DFT results

[r2SCAN+D3(BJ)] α-silver(II) fluoride, free-standing 2D crystal, 1 layer: ΔE_f = -1.14 eV per atom